First-principles data

orthorhombic Pb4SSe2Te [F222], +1.5% equibiaxial strain in (110) by HSE => calculated lowest direct bandgap 0.549 eV, strain-induced change in total energy 3.854 meV per atom, mean in-plane normal stress in the tension-positive convention 1.346 GPa
tetragonal Ga2Ir2Cd [P4/mbm] by WC => mean density of states in a window of roughly ±0.2 eV centred on EF 0.266 states/eV per atom
Zn2SnSiAs4 [Ama2] by SevenNet-0 (machine-learned potential) => volume 24.5 Å^3/atom
C3H5Cl5NNb [Pna21] by rVV10 (remark: without LO-TO splitting) => highest phonon wavenumber at q = 0 (without LO–TO splitting) 3060 1/cm
orthorhombic AuAgSr4O6 [Cmcm], at 20 GPa by M08-SO => calculated lowest direct bandgap 5.707 eV
monoclinic SnLi2Te3 [Cc] by r²SCAN => calculated electronic band gap 1.32 eV
tetragonal NiY5Se4 [I4/m], ε_biax = +2.4% in the (001) plane, all other strains zero by r²SCAN+rVV10 => calculated electronic band gap 0.00 eV
rhombohedral Sn3TiS7Se [R3m], +1% uniaxial strain parallel to [0001] by HSE => mean transverse normal strain -0.215 %